compound	symmetry	system	theory	result
Co₇Ni₃	Amm2, No. 38	wavelength: 555, thickness: 10	PBEsol	least plasma energy over polarisations 5.73 eV; ratio of the second-greatest to the greatest of the three principal plasma energies 0.98; reflectance at 555 nm 63 %; plasmonic quality −ε1/ε2 at 555 nm 0.31; lightness L* 84; redness a* 2
Ho3TlN	Pm-3m	-	r²SCAN	least plasma energy over polarisations 3.30 eV; ratio of the second-greatest to the greatest of the three principal plasma energies 1; share of sunlight that a flat surface absorbs 51 %; transmittance of daylight through a film 10 nm thick 21 %; plasmonic quality −ε1/ε2 at 633 nm 0.00; reflectance at 633 nm 58 %
Mg2Sn9O13	C2/m	-	r²SCAN	least plasma energy over polarisations 0.09 eV; ratio of the second-greatest to the greatest of the three principal plasma energies 0.05; share of sunlight that a flat surface absorbs 66 %; transmittance of daylight through a film 200 nm thick 13 %; plasmonic quality −ε1/ε2 at 555 nm 0.00; reflectance at 555 nm 37 %
ErMn₂B₆	Immm, No. 71	wavelength: 633, thickness: 10	r²SCAN	least plasma energy over polarisations 2.47 eV; ratio of the second-greatest to the greatest of the three principal plasma energies 0.98; reflectance at 633 nm 52 %; plasmonic quality −ε1/ε2 at 633 nm 0.00; lightness L* 77; redness a* 1
Tm3Sb	P42/n	wavelength: 633, thickness: 10	PBEsol	least plasma energy over polarisations 1.17 eV; ratio of the second-greatest to the greatest of the three principal plasma energies 0.56; reflectance at 633 nm 49 %; plasmonic quality −ε1/ε2 at 633 nm 0.095; lightness L* 73; redness a* 2
YNi₂B₂C	I4/mmm, No. 139	wavelength: 633, thickness: 10	PBEsol	least plasma energy over polarisations 4.19 eV; ratio of the second-greatest to the greatest of the three principal plasma energies 1; reflectance at 633 nm 52 %; plasmonic quality −ε1/ε2 at 633 nm 0.00; lightness L* 77; redness a* 2
Ni5Ge3	C2/c	wavelength: 250, thickness: 10	PBEsol	least plasma energy over polarisations 3.12 eV; ratio of the second-greatest to the greatest of the three principal plasma energies 1; reflectance at 250 nm 47 %; plasmonic quality −ε1/ε2 at 250 nm 0.00; lightness L* 75; redness a* 2
ZnGa₅O₈	F-43m, No. 216	-	r²SCAN	least plasma energy over polarisations 2.99 eV; ratio of the second-greatest to the greatest of the three principal plasma energies 1; share of sunlight that a flat surface absorbs 72 %; transmittance of daylight through a film 10 nm thick 94 %; plasmonic quality −ε1/ε2 at 633 nm 0.00; reflectance at 633 nm 11 %
LaB₂C₂	P4/mbm, No. 127	-	r²SCAN	least plasma energy over polarisations 3.60 eV; ratio of the second-greatest to the greatest of the three principal plasma energies 1; share of sunlight that a flat surface absorbs 57 %; transmittance of daylight through a film 10 nm thick 61 %; plasmonic quality −ε1/ε2 at 633 nm 0.00; reflectance at 633 nm 26 %
Sc7Ga2Te2	C2/m	wavelength: 633, thickness: 10	r2SCAN+rVV10	least plasma energy over polarisations 1.12 eV; ratio of the second-greatest to the greatest of the three principal plasma energies 0.73; reflectance at 633 nm 46 %; plasmonic quality −ε1/ε2 at 633 nm 0.00; lightness L* 72; redness a* 0.00
CaTi₂O₄	Cmcm, No. 63	-	r²SCAN	least plasma energy over polarisations 0.99 eV; ratio of the second-greatest to the greatest of the three principal plasma energies 0.71; share of sunlight that a flat surface absorbs 62 %; transmittance of daylight through a film 10 nm thick 55 %; plasmonic quality −ε1/ε2 at 633 nm 0.00; reflectance at 633 nm 38 %
HfCrSi	Pnma, No. 62	wavelength: 555, thickness: 200	PBEsol	least plasma energy over polarisations 2.40 eV; ratio of the second-greatest to the greatest of the three principal plasma energies 0.85; reflectance at 555 nm 57 %; plasmonic quality −ε1/ε2 at 555 nm 0.03; lightness L* 79.8; redness a* -3
Li₂PdGe	F-43m, No. 216	wavelength: 633, thickness: 10	PBEsol	least plasma energy over polarisations 7.36 eV; ratio of the second-greatest to the greatest of the three principal plasma energies 1; width of the clear window above the lowest plasmon 0.00 eV; reflectance at 633 nm 90 %; plasmonic quality −ε1/ε2 at 633 nm 5.12; lightness L* 91
PbLa₂O₂	I4/mmm, No. 139	-	r2SCAN+rVV10	least plasma energy over polarisations 0.60 eV; ratio of the second-greatest to the greatest of the three principal plasma energies 1; share of sunlight that a flat surface absorbs 50 %; transmittance of daylight through a film 10 nm thick 85 %; plasmonic quality −ε1/ε2 at 633 nm 0.00; reflectance at 633 nm 37 %
In3Se4	R-3m	wavelength: 633, thickness: 10	PBEsol	least plasma energy over polarisations 1.47 eV; ratio of the second-greatest to the greatest of the three principal plasma energies 1; reflectance at 633 nm 33 %; plasmonic quality −ε1/ε2 at 633 nm 0.00; lightness L* 67; redness a* -2
Ti₃Si	P4₂/n, No. 86	wavelength: 555, thickness: 10	PBEsol	least plasma energy over polarisations 1.20 eV; ratio of the second-greatest to the greatest of the three principal plasma energies 0.63; reflectance at 555 nm 51 %; plasmonic quality −ε1/ε2 at 555 nm 0.00; lightness L* 77; redness a* 1